nowackiite (Cu₆Zn₃As₄S₁₂), (101̄1) facet, top layer AsS, then As and, on the other side, top layer S, then Cu and Zn by r²SCAN => average surface energy 0.61 J/m2, average isotropic surface stress (positive = tensile) 0.8 N/m
stannite Ag₂CdGeSe₄, (103) facet, top layer Ag, then Se, from the bulk band edges by r2SCAN+rVV10 => electron affinity χ 5.15 eV
VNiP (space group Pnma), (001) surface, ending in V over P by r²SCAN => directionally averaged tensile surface stress 1.7 N/m
AgVO3·H2O (space group Pnma), F on O's site, site 4c at 0.45 0.25 0.84 by r2SCAN+rVV10 with HSE06 band edges (remark: further charges may be stable) => ZPL of the conduction-band-to-defect transition (initial charge state +1) 1.87 eV, relaxation energy for electron capture in charge state +1 0.74 eV, average vibrational quantum for electron capture by a centre of charge +1 97 meV, classical electron capture barrier ΔE_b (initial charge +1) 0.44 eV, PL peak position for radiative electron capture by the +1 charge state 1.13 eV, PL FWHM (300 K, electron capture, initial charge +1) 0.64 eV
γ-gadolinium(III) hydride, (101̄0) facet, top layer GdH₃, then H by r²SCAN => sphere-integrated magnetisation of the outermost gadolinium atoms 6.75 μB
AgVTeO₅ (space group No. 14), (001) facet, top layer half a plane of O, then Te, Ag, O, O, O, V, half a plane of O and 2 O, from the bulk band edges by r²SCAN => ionization potential 5.81 eV
gallium(III) arsenide (GaAs), V_{Ga}-mediated B_{Ga} diffusion, q=-3 by HSE06 => energy barrier for three-dimensional migration 3.04 eV, highest saddle-point energy for solute jumps 3.13 eV
Th₂FeB₁₀ (space group No. 55), (100) facet, top layer B, then Fe by r²SCAN => work function 4.88 eV